First-principles data

AgZnAlSe3 (Cm), Cm order with 57% unlike pairs by DFT (PBEsol) → average volume per atom 24 Å³/atom